Computed values

## near-interface C interstitial in nitrided SiO₂/4H-SiC on the polar faces, 1.8 Å into the amorphous SiO2 from interface 1, the Si face, (0001), of 4H-SiC against nitrided SiO2, bonded to 1 C + 1 H at charge +2, bonded to 1 C + 2 Si at charge -2
TASK results
remark: one site in one model; one charge is only metastable; not converged with the cell's size; the same calculation in HSE06 missed its lab check
(-1/-2) charge transition level above the VBM of 4H-SiC: 3.15 eV

## missing O atom with N added near the Al₂O₃/4H-SiC(0001) interface, 0.8 Å into the amorphous Al₂O₃ from interface 1, the Si face (0001) of 4H-SiC against Al₂O₃
TASK results
remark: one site in one model; one charge is only metastable; the same calculation in HSE06 missed its lab check
(+1/0) charge transition level above the VBM of 4H-SiC: -1.20 eV